Within HSE, KNaSbAsF₁₀ (space group P1) is found to have a calculated minimum direct energy gap of 4.79 eV and a calculated E_gap with SO coupling of 4.74 eV. Within r²SCAN, a (1 0 3) slab of Ba₂LaCu₂TaO₉ (space group P4/mmm) is found to have a surface energy σ of 1.16 J/m². Within BEEF-vdW, Ba3SnO5 (space group P4/mmm) is found to have a magnetic moment per atom of 0.00 μ_B/atom. CdZnMn₂Te₄ (space group P4̄2m) was studied in r2SCAN+rVV10, where its crystal density equals 5.34 g/cm^3, its formation energy with respect to competing phases equals 20 meV per atom and its atomisation energy per atom equals 3.02 eV per atom. Within r²SCAN, a (0 1 0) slab of Ba₂CeOsO₆ (space group Fm3̄m) (on: cation) (remark: with the H2O split) is found to have a ΔE_ads(H₂O) at a metal/metalloid cation site of -2.84 eV. Within HSE, Be₂InTaN₄ (space group I4̄2m) is found to have a calculated band gap E_g of 3.64 eV. Within r2SCAN+rVV10, Zn₂AlSbN₄ (space group Pc) is found to have a crystal density of 5.76 g/cm^3 and an atomisation energy per atom of 4.11 eV per atom. Co₃NiBe₂Si₂ (space group Pn3̄m) was studied in r²SCAN, where its bulk elastic modulus equals 218 GPa. Within HSE, Ba₂HoGaSe₅ (space group Pnma) (remark: 4f moments left out) is found to have a magnetic moment per atom of 0.00 μ_B/atom. Au₅RuSb₅BrF₃₆ (space group P1̄) was studied in r2SCAN+rVV10, where its formation energy equals -1.91 eV per atom. CaIrO₃ (space group Pnma) was studied in r²SCAN, where its average surface energy γ_avg of the Wulff particle equals 1.45 J/m², its percentage area of the main crystallographic form in the equilibrium habit equals 30 %, its flatness of the Wulff construction equals 1.11, its elongation of the Wulff shape equals 1.01, its Wulff shape sphericity Ψ equals 0.95 and its 5 nm particle formation energy equals -1.730 eV per atom. Ga₂₄TaB₇N₃₂ (space group P1) was studied in HSE, where its calculated band gap E_g equals 1.75 eV. A (0001) slab of GeSi (space group P6̄m2) was studied in r2SCAN+rVV10, where its surface energy σ equals 1.35 J/m². Within r²SCAN, HfSb (space group Cmcm) is found to have a bulk elastic modulus of 105 GPa. Within r2SCAN+rVV10, BaSrI₄ (space group P2₁2₁2₁) is found to have a shear modulus of 8 GPa and a Young's modulus (Y) of 21 GPa. Within HSE, SrNb2O4 (space group Pbcm) is found to have a calculated minimum direct energy gap of 2.27 eV, a crystal density of 6.02 g/cm^3 and a formation energy with respect to competing phases of 22 meV per atom. AuTaN₂ (space group R3̄m) was studied in r²SCAN, where its formation energy equals -0.59 eV per atom. Within r²SCAN, a (0001) slab of Na₈Bi₃Nb₄SbO₂₄ (space group R3) is found to have a surface energy σ of 0.41 J/m². Cs₂La₃Th₃Ge₅Se₇ (space group P1) was studied in GGA-PBEsol, where its crystal density equals 6.16 g/cm^3, its formation energy with respect to competing phases equals 152 meV per atom and its DOS at E_F equals 0.18 per eV per atom. Within r2SCAN+U, LiAlCr₂V₂O₈ (space group C222₁) is found to have a crystal density of 4.38 g/cm^3 and a formation energy with respect to competing phases of 10 meV per atom. A (0 0 1) slab of Cu₄Zr₃Te₆ (space group C2/m) was studied in r2SCAN+rVV10, where its work function φ equals 4.31 eV. Within r²SCAN, TiTaMo₄ (space group P4/mmm) is found to have a bulk elastic modulus of 226 GPa. Within r²SCAN, a (1 1 0) slab of L12 MgAl₃ is found to have a work function φ of 3.93 eV. The (100) surface of rock-salt YSe (space group Fm-3m) was studied in RPBE, where its adsorption energy of intact N₂ (RPBE) equals -0.19 eV.